{"compound": "Cu₄ZrS₄", "space_group": "I4̄2m", "system": "(110) in-plane biaxial strain of -1.6%", "method": "HISS", "calculated band gap [eV]": 3.07}
{"compound": "pyrite-type silicon(IV) oxide", "space_group": "Pa3̄", "system": "at 6 GPa", "experiment": "SiO2 (phase not stated) at ambient pressure: band gap 9.0 eV (300 K)", "method": "HSE06", "calculated band gap [eV]": 6.93}
{"compound": "Bi₄As₂Se₃", "space_group": "P3̄m1", "method": "TASK", "calculated band gap [eV]": 1.03}
{"compound": "BaYF₅", "space_group": "P4/mmm", "system": "(001) in-plane biaxial strain of -2.25%", "method": "r2SCAN+D3(BJ)", "calculated band gap [eV]": 7.33}